DFT results

crystal; space group; system; functional; result
carrollite (copper cobalt sulfide); -; (100) face, a half-occupied layer of Cu termination above 2 S; r2SCAN; surface formation energy 0.9 J m-2
In2MoO10Te2; P2_1/c; -; r2SCAN+rVV10; "formation energy relative to the convex hull 0.0 meV per atom; E_coh per atom 4.67 eV/atom; ρ 6.12 g/cm³; formation energy with SOC -1.672 eV/atom"